Simulation summary

trigonal CuAuAg7 (space group P312); HISS; volume 17 A^3/atom
Mo2Mn3Fe (space group R-3m); r2SCAN meta-GGA (remark: doubtful); volume 12 A^3/atom
tetragonal Sn2HgS3 (space group I4/mmm); DFT (PBEsol); volume 22 A^3/atom
cubic Hf12Ir3Pt (space group Fm-3); DFT (PBEsol); volume 19 A^3/atom